BaNi2Sn (space group R-3m, rhombohedral)
functional: r2SCAN
interband part of Im ε(ω) at a photon energy of 3 eV: 6.4
interband part of Im ε(ω) at a photon energy of 5 eV: 4.7

CaMgAuGa (space group Cmc21, orthorhombic)
functional: r2SCAN
unscreened Drude plasma frequency ħω_p: 4.36 eV
lowest bare plasma energy over all polarisations: 3.61 eV
lowest plasmon energy: 10.77 eV
solar absorptance at zero transmittance: 39 %
T_lum (film thickness 10 nm): 24 %
hyperbolic window width: 0.00 eV